{"formula": "Cu2BeSiSe4", "sg": "I-42m", "case": "(101) surface", "xc": "DFT-r2SCAN", "surface energy [J/m²]": 0.4}
{"formula": "(1 1 0)-oriented CoFe4SiB2 surface", "sg": "I4/mcm", "xc": "DFT-r2SCAN", "surface energy [J/m²]": 2.3}
{"formula": "Ta2Pt3S8", "sg": "Pbam", "case": "(110) surface", "xc": "r2SCAN+rVV10", "surface energy [J/m²]": 0.4}
{"formula": "(3 2 1)-oriented Nd2SrSe4 surface", "sg": "I-42d", "xc": "r2SCAN+rVV10", "surface energy [J/m²]": 0.8}
{"formula": "(1 0 0)-oriented Bi3LaTe6 surface", "sg": "P21/m", "xc": "r2SCAN+rVV10", "surface energy [J/m²]": 0.4}
{"formula": "(21-30)-oriented Au3La surface", "sg": "P63/mmc", "xc": "DFT-r2SCAN", "surface energy [J/m²]": 0.8}
{"formula": "(0 1 0)-oriented Cs2SiS3 surface", "sg": "C2/m", "xc": "r2SCAN+rVV10", "surface energy [J/m²]": 0.3}
{"formula": "TaWB", "sg": "Fmmm", "case": "(100) surface", "xc": "DFT-r2SCAN", "surface energy [J/m²]": 3.6}